DFT results

- Si–N bond cleavage in the silicon oxynitride cluster model Si(OSiH3)3-NHSiH3 by F⁻ in aqueous solution, explicit solvation by 3 further H2O, 1 mol dm⁻³ etchant, by an associative mechanism: r2SCAN-D4/SMD//B3LYP-D4 (remark: this method missed its lab check; ωB97M-V's Si-N barriers are far below those from measured etch rates) ΔG‡(25 °C, largest rise from reactants or any earlier minimum) 71.5 kJ mol⁻¹, base-10 logarithm of the per-bond Eyring rate in s⁻¹ at 25 °C and an etchant concentration of 1 mol L⁻¹ 0.3
- Ge–H oxidation in Ge(SiH3)(OH)2–H (SiGe model cluster) by HO2⁻(aq), 3 additional explicit water molecules, 1 M etchant, single-step oxidation: LC-ωPBE-D3(BJ)/SMD//B3LYP-D4 (remark: this method missed its lab check; ωB97M-V's barriers for Ge and SiGe are far above those from measured etch rates) ΔG‡(25 °C, largest rise from reactants or any earlier minimum) 126.6 kJ mol⁻¹, base-10 logarithm of the per-bond Eyring rate in s⁻¹ at 25 °C and an etchant concentration of 1 mol L⁻¹ -9.4